Within HSE06, rhombohedral ordered CdS0.2Se0.6Te0.2 (space group No. 160) (at 8 GPa) is found to have a volume strain εV of -11.65 %.